First-principles data

r2SCAN0 run on Ca2NiTe4O10Cl2 (P-1, No. 2), neutral vacancy on the chlorine sublattice (V_Cl), 38-atom host supercell finished: calculated largest gap near E_F = 2.391 eV, calculated energy gap between occupied and unoccupied states = 2.391 eV, total spin magnetic moment of the cell = 3 Bohr magnetons, highest spin moment of any atom = 1.761 Bohr magnetons
r²SCAN run on Sr2AuSb (Fm-3m, No. 225), neutral vacancy on the gold sublattice (V_Au), 32-atom host supercell (remark: doubtful) finished: calculated largest gap near E_F = 0.676 eV